1. amorphous oxide with a metal composition of In:Ga:Zn = 1:3:6, Zn atom (bonded to 4 O; to 5 O without the defect; 2.68 Å from the defect) at an O vacancy holding two H (charge 0; as two H on metals; the missing O was bonded to 1 Ga and 3 Zn; nearest metals Ga at 1.6 Å, Zn at 2.1 Å, Zn at 2.2 Å, Zn at 2.7 Å and Zn at 3.4 Å): LAK on r²SCAN geometries (remark: such values missed their lab check; a learned potential made the glass) quadrupole coupling C_Q of ⁶⁷Zn 17.3 MHz
2. a-GaZnO (Ga:Zn = 1:1), Zn atom (bonded to 4 O; 3.65 Å from the defect) at interstitial H (charge -1; as a hydroxyl; nearest metals Zn at 2.5 Å, Ga at 2.6 Å, Ga at 2.6 Å, Zn at 2.7 Å and Zn at 2.9 Å): r2SCAN (remark: such values missed their lab check; a learned potential made the glass; metals trap two of the electrons; the sign means little, as η is near 1) quadrupole coupling C_Q of ⁶⁷Zn -27.3 MHz, field-gradient asymmetry η 0.98
3. amorphous oxide with a metal composition of In:Ga:Zn = 1:1:4, Zn atom (bonded to 5 O; 2.53 Å from the defect) at interstitial H (charge +1; as a hydroxyl; nearest metals Zn at 2.4 Å, In at 2.5 Å, Zn at 2.5 Å, In at 2.6 Å and Zn at 2.7 Å): LAK on r²SCAN geometries (remark: such values missed their lab check; a learned potential made the glass; includes a lasting rearrangement of the glass) quadrupole coupling C_Q of ⁶⁷Zn -24.4 MHz
4. a-InZnO (In:Zn = 5:1), Zn atom (bonded to 4 O; 3.07 Å from the defect) at an O vacancy (charge +2; the missing O was bonded to 2 In and 1 Zn; nearest metals Zn at 2.3 Å, In at 2.3 Å, In at 2.5 Å, Zn at 3.0 Å and Zn at 3.1 Å): LAK on r²SCAN geometries (remark: such values missed their lab check; a learned potential made the glass) quadrupole coupling C_Q of ⁶⁷Zn -18.9 MHz